1. cubic Cr₄N (Pm3̄m): r²SCAN electronic density of states near the Fermi level (within about 0.2 eV) 1.259 states/eV per atom, G_Hill 95.55 GPa, VRH Young's modulus 259.0 GPa, elastic constant C11 558.6 GPa, elastic constant C12 168.2 GPa, elastic constant C44 56.61 GPa
2. monoclinic PbSnPd₆In₄ (C2/m): SOGGA11 (remark: doubtful: it includes the strain energy of another functional's geometry) enthalpy of formation -0.43 eV atom⁻¹
3. orthorhombic RuCo₂Ti₃Si₃ (Amm2): MACE-MPA-0 (machine-learned potential) enthalpy of formation -0.81 eV atom⁻¹
4. CdBe3S3Se (Amm2): LAK hole eff. mass (directional harmonic avg.) 0.550 m_0
5. trigonal YLi₃As₂ (P3̄m1): HSE enthalpy of formation -1.16 eV atom⁻¹
6. In4C2SSe (I-4): GGA-PBEsol atomic volume 21.0 Å3/atom
7. monoclinic SiGeS₄ (C2): GGA-PBEsol energy relative to the ordered I4̄ structure 3.314 meV per atom
8. tetragonal Mo₃Nb₅ (P4/mmm): GGA-PBEsol atomic volume 16.6 Å3/atom